Calculated properties

At the r2SCAN level, a substitutional In impurity at the Zr site in tetragonal ZrO2 shows an off-center displacement of In (charge state +1) of 0.12 Å.